| compound | case | theory | remark | result |
|---|---|---|---|---|
| Al- and F-doped o-ZrO<sub>2</sub> (Pca2₁), Al on 6.25% of cation sites and F on 3.12% of anion sites | 0 GPa, one Zr<sub>30</sub>Al<sub>2</sub>O<sub>62</sub>F<sub>2</sub> quasirandom supercell, spatially uniform +P to −P switching, cross-plane oxygen motion through Pbcm | DFT (LDA) | not checked against measurements | transition-state energy for polarization switching, relative to the initial polar state 119.0 meV per formula unit; E<sub>reversed</sub> − E<sub>initial</sub> (dopants fixed in place) 6.1 meV per formula unit; half of the polarisation reversal 2P_s along the c-axis 70.2 μC cm⁻² |
| β-Si<sub>3</sub>N<sub>4</sub>(0001) (6.0 NH<sub>2</sub>/nm², 6.0 NH/nm²) | O atom (in a molecule with no bond to the surface; bonded to C; accepting an H bond from N) of intact adsorbed acetic acid, adsorption density 0.67 nm⁻² | HSE06 ΔSCF on r2SCAN+rVV10 geometries | not checked against measurements | O 1s core-level shift (CLS) from the line of O bound to C in gas-phase AcOH -2.38 eV |